DFT results

formula	space group	theory	lowest zone-center optical phonon frequency (negative if imaginary) [cm^-1]
trigonal Ga8P4As3Sb	#156	GFN1-xTB (tight binding)	24.33
TiPt7	I4/mmm	PET-OMat-S (machine-learned potential)	77.33
hexagonal Zr6GaSi	#187	PET-OMAD-S (machine-learned potential)	74.27
monoclinic C2H9N4Te4P	#9	PET-OMat-S+D3(BJ) (machine-learned potential)	15.92